1. bixbyite In$_{2}$O$_{3}$, F–H defect pair (F$_{i}$–H$_{i}$), charge +1, spin 1/2, about C1 symmetry, nucleus: In with 5 O at 2.10 to 2.21 Å and 1 F at 2.14 Å, 4.38 Å from the atom with the most spin: PBEsol on HSE06 geometries (remark: the defect's images may have set the spin's place; the isotropic part lacks core polarization) indium-115 isotropic HFC constant -101 MHz, ¹¹⁵In anisotropic HF coupling A$_{aniso}$ (A∥ = A$_{iso}$ + 2A_aniso) 4.44 MHz
2. ZnGaInO$_{4}$ (space group P2/m, monoclinic), substitutional Cr on the Ga site (CrGa), Ga and Zn ordered in rows, charge +1, spin 1, about Cs symmetry, nucleus: In with 6 O at 2.16 to 2.27 Å, 3.61 Å from the atom with the most spin: DD-PBE0 on HSE06 geometries (remark: the isotropic part lacks core polarization) indium-115 isotropic HFC constant 13.9 MHz, ¹¹⁵In anisotropic HF coupling A$_{aniso}$ (A∥ = A$_{iso}$ + 2A_aniso) 1.28 MHz
3. zinc-blende InP, vacancy–vacancy defect pair (VIn–VP), charge +1, spin 1/2, about Cs symmetry, nucleus: In with 4 P at 2.52 to 2.62 Å, 6.36 Å from the atom with the most spin, mean of 2 alike: r2SCAN on HSE06 geometries (remark: the isotropic part lacks core polarization; in a test radical the isotropic part was over 25% off the all-electron value) indium-115 isotropic HFC constant 38.5 MHz, ¹¹⁵In anisotropic HF coupling A$_{aniso}$ (A∥ = A$_{iso}$ + 2A_aniso) 4.96 MHz
4. diamond cubic Si, substitutional In dopant (InSi), charge 0, spin 1/2, about Cs symmetry, nucleus: In with 4 Si at 2.52 to 2.60 Å, part of the defect, 2.6 Å from the atom with the most spin: HSE06 (remark: the cell is far too small for this state; the isotropic part lacks core polarization) indium-115 isotropic HFC constant -98.8 MHz, ¹¹⁵In anisotropic HF coupling A$_{aniso}$ (A∥ = A$_{iso}$ + 2A_aniso) 50.0 MHz